DFT results

Formula  Case  Functional  Remark  Core-level Rh 3d5/2 binding energy (from the Fermi level, calibrated to one measured line) [eV]  Core-level Rh 3d5/2 binding-energy shift (relative to the substrate's own line) [eV]
bare Rh(111)  surface Rh atom (bonded to 9 Rh, and to C and Co of the adsorbate; 0.2 Å above the adsorbate-free surface's top heavy atom; one of 2 alike) beside intact adsorbed CoCp2, coverage 1.01 per nm²  RPBE ΔSCF on r2SCAN+rVV10 geometries  its lab check passed, but had no case like this; partly dissociated, with a bond stretched by over 18%; includes a rearrangement of the slab  307.03  -0.19